Simulation summary

compound & symmetry & case & method & result \\
\hline
Be₂ZnP₂ & P-3m1, No. 164 & - & phonons alone in r2SCAN, at 300 K & mean free path of conduction electrons at room temperature with the r2SCAN meta-GGA 8.1 nm \\
InTiTaO₆ & P4₂, No. 77 & - & r2SCAN & average volume per atom 11.6 Å³ per atom \\
RbNa4PbSb & R3m & - & r2SCAN & ΔH_f -0.31 eV atom⁻¹ \\
SrB₂O₄ & Pbcn, No. 60 & compare: structure & RPBE against the same structure & ΔE (RPBE) relative to the lower-lying structure in the trial report -56 meV/atom \\
Sr₂YH₇ & Imm2, No. 44 & - & r2SCAN+rVV10 & electron density-of-states effective mass 1.69 mₑ; effective electron mass m_n* in the direction of lowest mass 0.49 mₑ; heaviest principal electron mass 2.60 mₑ; splitting between the lowest and next conduction bands at the conduction band minimum 2.14 eV; hole density-of-states effective mass 0.30 mₑ; hole effective mass in the lightest direction 0.28 mₑ \\
Li₄Hg & I4/m, No. 87 & - & r2SCAN & average volume per atom 17.7 Å³ per atom \\
CaMgTl₂ & Fm-3m, No. 225 & wavelength: 555, thickness: 10 & PBEsol & CIELAB b* 26; metric chroma (C*) 26; solar absorptivity of a planar surface 20 %; luminous transmittance in daylight (10 nm film) 50 %; hyperbolic window width ΔE 0.00 eV; reflectance contrast between polarisations at 555 nm 0 points \\
Li₄CaSn₄Te₇ & P2₁/m, No. 11 & - & r2SCAN & ΔH_f -0.79 eV atom⁻¹ \\
FeIr₇ & P4/mmm, No. 123 & - & r2SCAN & ΔH_f -0.03 eV atom⁻¹ \\
ThAl₂C₂ & P6₃/mmc, No. 194 & - & r2SCAN, for the best-conducting or the mean polarisation & lowest plasmon energy (best-conducting or mean polarization) 0.72 eV \\
LiCa₂NS & P4/mmm, No. 123 & - & r2SCAN & density ρ 2.52 g cm⁻³; signed distance to the hull of all other phases (positive above) 35 meV/atom; energy of cohesion 4.11 eV atom⁻¹ \\
NbTe₄I & C2/c, No. 15 & - & r2SCAN+D4 & average electron effective mass 0.82 mₑ \\
CaPd₂Si₂ & I4/mmm, No. 139 & - & phonons alone in r2SCAN, at 300 K & mean free path of conduction electrons at room temperature with the r2SCAN meta-GGA 6.8 nm \\
CsCl-type CaPd & - & compare: elements & RPBE & RPBE equilibrium volume 23.21 Å³ per atom; RPBE formation energy -0.651 eV atom⁻¹ \\
MnAgAs & P4/nmm, No. 129 & - & r2SCAN+rVV10 & m_h* along the heaviest direction 1.29 mₑ; separation ΔE between the top valence band and the next lower band at the hole band edge 0.00 eV; minimum CB to CB+1 separation ΔE_min around the CBM 1.13 eV; smallest separation ΔE_min to the next band for near-edge hole states 0.00 eV \\
Hf₂TiSb & I-4, No. 82 & - & r2SCAN & density ρ 10.37 g cm⁻³; signed distance to the hull of all other phases (positive above) 36 meV/atom; energy of cohesion 5.41 eV atom⁻¹; total density of states (TDOS) at E_F 0.65 per eV per atom \\
Ti₂WAl & Fm-3m, No. 225 & wavelength: 633, thickness: 10 & r2SCAN & metric chroma (C*) 3; solar absorptivity of a planar surface 42 %; T_vis (10 nm film) 19 %; hyperbolic window width ΔE 0.00 eV \\
Si₇PH₇ & Pm, No. 6 & - & r2SCAN+rVV10 & electron density-of-states effective mass 1.83 mₑ; effective electron mass m_n* in the direction of lowest mass 0.14 mₑ; heaviest principal electron mass 9.51 mₑ; splitting between the lowest and next conduction bands at the conduction band minimum 0.85 eV; hole density-of-states effective mass 1.13 mₑ; hole effective mass in the lightest direction 0.15 mₑ \\
KNbSeBr₄ & C2, No. 5 & - & r2SCAN+rVV10 & density ρ 4.04 g cm⁻³; signed distance to the hull of all other phases (positive above) 43 meV/atom; energy of cohesion 3.57 eV atom⁻¹ \\
CsZn₄GeAs₂ & P4/mmm, No. 123 & - & r2SCAN & theoretical E_gap 0.00 eV \\
Ca4O3 & R-3m & - & r2SCAN+rVV10 & density ρ 2.97 g cm⁻³; signed distance to the hull of all other phases (positive above) 89 meV/atom; energy of cohesion 5.21 eV atom⁻¹; total density of states (TDOS) at E_F 0.19 per eV per atom \\
MgNbB₄ & P6/mmm, No. 191 & - & r2SCAN & lowest principal value of ρ_e-ph at room temperature from the r2SCAN functional 13.92 μΩ·cm; ρ_max/ρ_min over crystal directions in r2SCAN 1.61; electrical resistivity due to phonon scattering at 77 K, calculated with Ziman's formula and the r2SCAN functional 0.86 μΩ·cm; phonon-limited TCR at room temperature 0.512 % per K; Drude relaxation time at room temperature (r2SCAN) 10.0 fs; Drude plasma frequency calculated with r2SCAN 5.54 eV \\
ZnIn₂Se₄ & R3m, No. 160 & - & r2SCAN+rVV10 & total magnetic moment per atom 0.00 Bohr magnetons per atom \\
Rb₄Ta₃SbO₁₂ & R-3m, No. 166 & - & a symmetry test for piezoelectricity & max. harvester FoM e31,f²/ε 0.0 GPa; hydrostatic piezoelectric charge coefficient 0.0 pC/N; maximum shear-mode piezoelectric charge coefficient 0.0 pC/N; maximum thickness-shear electromechanical coupling coefficient k² 0.0 % \\
In2Zr3S8Br2 & C2/m & - & r2SCAN+rVV10 & total magnetic moment per atom 0.00 Bohr magnetons per atom \\
Ba₂CaLaSb₃ & P2₁3, No. 198 & temperature: 300 & Boltzmann equation in PET-MAD, on a structure that the potential relaxed and DFT didn't & relative coherence contribution to the lattice thermal conductivity at room temperature (BTE, machine-learned potential) 34 %; 4ph share of the total scattering rate of heat-carrying phonons at room temperature (phonon BTE with an ML potential) 13 %; MLIP-BTE mean free path Λ_50 at 50% thermal conductivity accumulation at room temperature 4.4 nm; a-axis lattice thermal conductivity at room temperature (BTE, machine-learned potential) 0.57 W m⁻¹ K⁻¹; MLIP-based phonon thermal conductivity in the b direction at room temperature from Boltzmann transport theory 0.57 W m⁻¹ K⁻¹; κ_L along c at room temperature (MLIP-BTE) 0.57 W m⁻¹ K⁻¹ \\
Ag₅(PO₄)Te & P4/nmm, No. 129 & - & HSE06 & total magnetic moment per atom 0.00 Bohr magnetons per atom \\
Mn₂RhH & I-4m2, No. 119 & - & r2SCAN & ΔH_f -0.22 eV atom⁻¹ \\
Bi₃TeI₇ & P3m1, No. 156 & - & HSE06+D3 & theoretical direct gap E_g^dir 2.63 eV; density ρ 6.38 g cm⁻³; signed distance to the hull of all other phases (positive above) 5 meV/atom \\
Cs₂TlAgF₆ & Fm-3m, No. 225 & - & r2SCAN & density ρ 5.98 g cm⁻³; signed distance to the hull of all other phases (positive above) -40 meV/atom; energy of cohesion 3.48 eV atom⁻¹ \\
Mo₃Re & R-3m, No. 166 & - & PBEsol & Allen–Dynes logarithmic average frequency 18.6 meV; defect-free London length λ_L 35 nm; intrinsic coherence length ξ_0 33 nm; spread of SC gap Δ(k) over the FS 37 %; λ × mean-squared phonon energy 397 meV² \\
Zr₆ReSb₂ & P-62m, No. 189 & - & r2SCAN & density ρ 8.20 g cm⁻³; energy of cohesion 5.76 eV atom⁻¹; total density of states (TDOS) at E_F 0.806 per eV per atom \\